Computed values

DFT (r2SCAN) run on Ag (space group Fm-3m), Ca on Ag's site at the top of the slip by 1/6[11-2] on (111) (remark: not checked against measurements) finished: E_seg at the site nearest the fault plane, negative for binding = -0.087 eV, change in fault energy per 1% of sites, estimated for a dilute random solid solution = -3.1 mJ/m²
DFT (r2SCAN) run on Rh (metallic rhodium) (space group Fm-3m), Si substituting for Rh at the unstable stacking fault for 1/6[11-2] slip on (111) (remark: not checked against measurements) finished: E_seg at the site nearest the fault plane, negative for binding = -0.126 eV, change in fault energy per 1% of sites, estimated for a dilute random solid solution = -9.8 mJ/m²
r2SCAN (VASP) run on AlN (aluminum nitride) (space group F-43m), Zr_Al at the (111) intrinsic stacking fault, charge +1 (remark: not checked against measurements; uncertain by about 0.02 eV from the potential step across the fault) finished: dopant segregation energy at the site closest to the fault plane, taken from the side of the polar fault with the lower dopant energy, negative values meaning segregation is favored = 0.188 eV, minimum segregation energy over sites near the planar fault, for the side of the polar fault on which the defect has the lower energy, negative if bound to the fault = -0.063 eV
DFT (r2SCAN) run on Cu (space group Fm-3m), Al on Cu's site at the extrinsic stacking fault on (111) (remark: not checked against measurements) finished: E_seg at the site nearest the fault plane, negative for binding = -0.049 eV, minimum segregation energy among sites near the fault, negative if attractive = -0.054 eV
PBEsol on r2SCAN geometries run on Ru (ruthenium metal) (space group Fm-3m), Ag replacing Ru at the coherent twin interface with (111) twin plane (remark: not checked against measurements; the reference site may not be converged) finished: E_seg at the site nearest the fault plane, negative for binding = 0.315 eV, minimum segregation energy among sites near the fault, negative if attractive = -0.090 eV
RPBE on rescaled rev-vdW-DF2 geometries run on single Ag-for-Co substitution 3.0 Å under the mixed Co–Si termination of CoSi(100) (remark: the same calculation in rev-vdW-DF2 missed its lab check on pure metals) finished: energy of the impurity at this site relative to the same kind of site 4.3 Å deep (negative means more stable here) = -0.26 eV
PBEsol on rescaled r2SCAN geometries (VASP) run on Ge (germanium) (space group Fd-3m), As replacing Ge at the coherent twin interface with (111) twin plane, charge +1 (remark: not checked against measurements) finished: E_seg at the site nearest the fault plane, negative for binding = -0.035 eV
RPBE on r2SCAN geometries run on Au (gold) (space group Fm-3m), Ni replacing Au at the coherent twin interface with (111) twin plane (remark: not checked against measurements) finished: E_seg at the site nearest the fault plane, negative for binding = 0.040 eV, minimum segregation energy among sites near the fault, negative if attractive = 0.023 eV